Simulation summary

With DFT (PBEsol), we obtain for B3-type AlN with cation-site occupancies of 8.33% Mg and 8.33% Sn (stress-free, one quasi-random Al40Mg4Sn4N48 cell) (remark: not checked against measurements) a lattice constant a of 4.447 Å.
Calculations on an O atom (neighbours Ga at 1.90 Å (which has 5 O), Zn at 1.97 Å (4 O), In at 2.19 Å (6 O), In at 2.23 Å (6 O)) in amorphous indium gallium zinc oxide with an atomic ratio of In:Ga:Zn = 3:2:1 (defect-free, quenched sample 8) with r2SCAN ΔSCF (remark: not checked against measurements; a learned potential made the glass) yield an O 1s core-level binding energy shift relative to the O average in the defect-free film of 0.36 eV.
With r2SCAN+rVV10, we obtain for SnSSe (S-Sn-Se from the top) on ZrS2 halfway between AbC AbC and AbC BcA stacking (sites lettered from the bottom, anions in capitals, strained to a common lattice) (remark: not checked against measurements) an E_rel (reference: AbC AbC stacking) of 18.52 meV per unit cell, an interlayer distance between facing atomic planes of 3.224 Å and a change in electrostatic potential from the bottom vacuum to the top vacuum of -270.3 mV.
With ωB97X-D3(BJ), we obtain for the pre-reaction complex of the gas-phase ligand exchange AlH2Cl + BH3 → AlH3 + BH2Cl (singlet) a molar entropy at 298 K and 1 bar referenced to the isolated reactants of -136.5 J/(mol K), an additional inter-reactant Al–B bond distance of 2.14 Å, a MBO(Al–B) for the additional bond between reactants 1 and 2 of 0.40, an additional inter-reactant H–B bond distance of 1.29 Å, a MBO(H–B) for the additional bond between reactants 1 and 2 of 0.52 and a q_Hirshfeld (first reactant fragment) of 0.17 e.
With hybrid DFT (HSE06), we obtain for monoclinic HfO2 (P21/c) alloyed with Ca and Ta at 6.25% and 12.5% of the metal sites, respectively (stress-free, one quasi-random Hf26Ta4Ca2O64 cell) (remark: not checked against measurements) a theoretical Eg (counting any defect levels) of 5.21 eV.
Calculations on a Rh atom occupying a Si lattice site (Rh_Si) in 4H-SiC [P63mc] (4H polytype, charge -1, spin 1, on the hexagonal site of Si, about Cs symmetry, nucleus: Si with 4 C at 1.85 to 1.89 Å, 3.08 Å from the atom with the most spin, mean of 2 alike) with PBEsol on HSE06 geometries (remark: the ground state is unsure) yield an atomic spin population (Voronoi partitioning) of 0.034 electrons.
With r2SCAN ΔSCF on r2SCAN+rVV10 geometries, we obtain for an F atom (bonded to 3 Rh of the surface; one of 2 alike) of reacted ClF3 (split into Cl (on Rh) and 3 × F (on Rh)) on Rh(111) (clean surface) (coverage 1.01 per nm²) (remark: not checked against measurements; other products may be lower) a ΔEB(F 1s) + Φ(adsorbate-free surface), relative to the average over 3 F bonded to Cl in gaseous ClF3 of -5.41 eV, an initial-state part of the F 1s shift (relative to F bonded to Cl in gaseous ClF3, a mean over 3 such atoms, after adding the adsorbate-free surface's work function) of -1.70 eV and a final-state (screening) part of the F 1s shift (relative to F bonded to Cl in gaseous ClF3, a mean over 3 such atoms, after adding the adsorbate-free surface's work function) of -3.71 eV.
Calculations on a surface Si atom (bonded to Si and 2 Ge, and to F of the adsorbate; 0.5 Å below the adsorbate-free surface's top heavy atom) beside reacted F2 (split into 2 × F (on Si)) on buckled-dimer Si0.5Ge0.5(100)p(2×2) surface without adsorbates (coverage 0.82 per nm²) with r2SCAN+rVV10 (remark: one random arrangement of the alloy; other products may be lower) yield a bond length d(Si-Si) of 2.36 Å, a d_min(Si–Ge) of 2.40 Å, a maximum Si–Ge bond length of 2.47 Å and an interatomic distance of the Si-F bond (substrate to adsorbate) of 1.61 Å.
Calculations on Au_ad on free-standing ML 2H-WSe2 at 4% tensile biaxial strain with r2SCAN+rVV10 (remark: not checked against measurements) yield a binding energy of the free neutral atom to the sheet (positive if bound) of 0.98 eV.
Calculations on heavily doped InGaZnO4 (R3m) in which 3.1×10²¹ lead atoms per cm³ replace 25% of the gallium atoms (crystal with Ga and Zn in separate layers, periodic array of neutral dopants, at the undoped r2SCAN lattice) with DFT (r2SCAN) (remark: not checked against measurements) yield a mean stress-free linear lattice strain of 1.632 %, a relative c-axis expansion expected on cell optimization of 1.008 %, a basal-plane strain upon cell relaxation of 1.944 %, a linear lattice strain per unit dopant concentration of 5.32 Å^3 and a theoretical strain-only band gap change ΔEg on doping of -0.173 eV.
Calculations on erbium incorporated on the indium sublattice in bixbyite diindium trioxide [Ia-3] (In(C2) site, q = +2) with PBEsol (partly with r2SCAN force constants) + T-matrix (remark: not checked against measurements; the defect's scattering is probably a little low; a charged defect's resonance can depend on the cell's size) yield a first (lowest) phonon-scattering resonance frequency, from phase shifts, whether sharp or broad of 3.8 THz.
Calculations on the reaction AlH(CH3)2* → AlH(CH3)* + CH3* on Al/Sc-terminated Al3Sc(111) precovered with 4.3 N(CH3)2 per nm² (1.16 nm² cell) with RPBE//rev-vdW-DF2 (remark: this method puts whole depositions too far uphill; the layer rearranges into a higher form than its reference, and a lower one may exist) yield a reaction energy E_rxn, non-interacting separate adsorbates of -0.17 eV.
Calculations on Si on Ga's site next to a vacancy of P in zinc-blende GaP [F-43m] (charge 0) with DFT (r2SCAN) (remark: the vacancy's electrons may be shared out unevenly) yield a 2-atom average of the Ga net atomic charge (Bader) at 2.6 Å from the defect center of 0.56 e, a Bader partial charge q on one phosphorus atom lying 2.9 Å from the defect center of -0.95 e, a 2-atom average of the P net atomic charge (Bader) at 3.0 Å from the defect center of -0.97 e, a Bader partial charge q on one gallium atom lying 3.2 Å from the defect center of 0.74 e, a 2-atom average of the P net atomic charge (Bader) at 3.7 Å from the defect center of -0.78 e and a 5-atom average of the Ga net atomic charge (Bader) at 4.0 Å from the defect center of 0.80 e.
Calculations on the reaction chd* → cyclo[CH2CHCHCHCHCH]* + H* on Mo(110) precovered with 2.9 (CH3)3CN per nm² (1.75 nm² cell, chd: 1,3-cyclohexadiene) with RPBE//rev-vdW-DF2 (remark: the reactant is unbound in this method, so this means little) yield a forward activation barrier from the adsorbed reactant of 0.37 eV.
Calculations on a single Pt adatom on Ni(111) under 1.5% of biaxial compression with r2SCAN+rVV10 (remark: not checked against measurements) yield an Ea for hopping along the fast-diffusion direction of 0.101 eV.
With hybrid DFT (HSE06), we obtain for a H interstitial defect neighboring a C atom occupying an O lattice site (H_i–C_O) in polar orthorhombic HfO2 [Pca21] (charge 0, spin 1/2, on the O site with 3 Hf at a mean 2.10 Å, about C1 symmetry, nucleus: Hf with 6 O at 2.05 to 2.27 Å and 1 C at 2.27 Å, 2.27 Å from the atom with the most spin) (remark: this charge is never the stable one; the electron may be partly the host's own; the isotropic part lacks core polarization) a ¹⁷⁷Hf HFC principal value Aii (lowest in magnitude) of 64.7 MHz, an intermediate-magnitude principal value of the ¹⁷⁷Hf hyperfine tensor of 64.9 MHz and a ¹⁷⁷Hf HFC principal value Aii (greatest in magnitude) of 87.4 MHz.